First-principles data

Q: What does DFT (PBEsol) give for the band of the Si-N stretch of NH2 bonded to Si (mixed with the motion of the slab's own bonds; one mode per cell) at the reacting site before the step N-H* + Si(nPr)Cl3 → N-Si(nPr)Cl2* + HCl on NH<sub>2</sub>/NH-terminated β-Si<sub>3</sub>N<sub>4</sub>(0001) (6.0 NH<sub>2</sub> nm⁻², 6.0 NH nm⁻²) (cell area 1.5 nm²)?
A: The bond length averaged over the stretching bonds is 1.732 Å.

Q: What does LC-ωPBE-D3(BJ)/SMD//B3LYP-D4 give for the aqueous cleavage of the Hf-O bond of Hf(OH)3-OAl(OH)2(H2O) (a cluster model of doped or mixed HfO2) by F⁻ (explicit solvation by 3 further H2O, 1 mol dm⁻³ etchant, mechanism in which the metal first coordinates the new ligand) (remark: this method missed its lab check; includes the metal's uptake of water; the metal may hold too few waters; forms with a further bridge, which can be much lower, were left out)?
A: The Gibbs energy change ΔG for forming the prereaction complex from the separated reactants at 25 °C is -62.8 kJ/mol, the free energy of the Hf–F bond-forming transition state TS1 relative to the isolated reactants at 25 °C is -21.7 kJ/mol, the G<sub>rel</sub> of the intermediate after coordination of a new non-water ligand to the metal and before bond cleavage (25 °C, reference: separated reactants) is -92.3 kJ/mol, the Gibbs free energy change ΔG on going from the separated reactants to the second TS (Hf–O scission) at 25 °C is -35.7 kJ/mol and the Gibbs free energy of the product complex relative to the separated reactants at 25 °C is -80.2 kJ/mol.

Task: estimate the r²SCAN on r²SCAN+rVV10 geometries result for an I atom (bonded to Hf; one of 4 alike) of intact adsorbed HfI4 on CH<sub>3</sub>-terminated amorphous SiO<sub>2</sub> (4.1 Si-CH<sub>3</sub> nm⁻²) (θ = 0.69 nm⁻²) (remark: one small patch, and a learned potential made the glass; at best metastable, as a reacted form is lower).
Answer: ground-state Bader charge of I -0.56 e, Bader charge on core-ionised I, counting the hole's positive charge 0.10 e, gain in QTAIM electron population of the adsorbate due to the core hole (exaggerates the charge transfer) 0.10 and difference between the highest and lowest initial-state I 3d5/2 shifts of like atoms 0.42 eV

Task: estimate the transition-state theory on HSE06-D3(BJ)//r²SCAN+rVV10 result for the ligand transfer F* + HBr → Br* + HF, which hands Br to a top Al atom (originally bonded to 3 O and 3 F) on fluorinated alpha-Al<sub>2</sub>O<sub>3</sub>(0001), 15.3 F/nm² (1.37 nm² surface cell) (remark: r2SCAN+rVV10 missed its lab check on barriers; a lower path may exist).
Answer: log10(rate/s⁻¹) per free site, from the gas at 1 Torr and 150 °C -36.1, log10(rate/s⁻¹) per free site, from the gas at 1 Torr and 250 °C -28.6, log10(rate/s⁻¹) per free site, from the gas at 1 Torr and 350 °C -23.5, base-10 logarithm of the forward rate constant in s⁻¹ at 150 °C, with the adsorbed state as the initial state -29.3, base-10 logarithm of the forward rate constant in s⁻¹ at 250 °C, with the adsorbed state as the initial state -21.5 and base-10 logarithm of the forward rate constant in s⁻¹ at 350 °C, with the adsorbed state as the initial state -16.2

Task: estimate the PBEsol (partly with r²SCAN force constants) + T-matrix and Boltzmann transport result for a Fe substitutional on Ga in wurtzite GaN (neutral defect with 5 unpaired electrons, directionally averaged) (remark: the same calculation in r2SCAN missed its lab check; leaves out scattering by the defect's spin or reorientation).
Answer: concentration of defects at which the phonon thermal conductivity at room temperature falls by 10% 8.7e+19 cm⁻³

Q: What does a collision-limit estimate on r²SCAN-D4//PBE0-D3(BJ) give for the gas-phase reaction Nb(iBu)Cl4 → NbCl4 + iBu (remark: not checked against measurements)?
A: The log10 of an upper bound on the high-pressure rate constant in s⁻¹ at 200 °C is 3.9, the log10 of an upper bound on the high-pressure rate constant in s⁻¹ at 300 °C is 6.8 and the log10 of an upper bound on the high-pressure rate constant in s⁻¹ at 400 °C is 8.8.

Task: estimate the r²SCAN+rVV10 result for wurtzite-type AlN with magnesium substituted on 12.5% and silicon on 12.5% of the cation sites (0 GPa, one Al<sub>36</sub>Mg<sub>6</sub>Si<sub>6</sub>N<sub>48</sub> quasirandom supercell, spatially uniform +P to −P switching through P6_3/mmc) (remark: not checked against measurements).
Answer: ΔE<sub>sw</sub> (switching barrier) 225.7 meV per formula unit, E<sub>reversed</sub> − E<sub>initial</sub> (dopants fixed in place) -1.1 meV per formula unit and half of the polarisation reversal 2P_s along the c-axis 134.7 μC/cm2

Q: What does LC-ωPBE-D3(BJ)/SMD//B3LYP-D4 give for Ge–O bond cleavage by aqueous F⁻ in GeF<sub>3</sub>-OSiH<sub>3</sub> (a cluster model of SiGe oxide) (1 M etchant, 3 more waters treated explicitly, associative channel) (remark: this method missed its lab check)?
A: The overall free-energy barrier ΔG‡ (25 °C, largest climb from the reactants or any earlier minimum) is 42.5 kJ/mol and the log10 of the reaction rate per bond in 1/s from the Eyring equation at 25 °C with 1 M etchant is 5.3.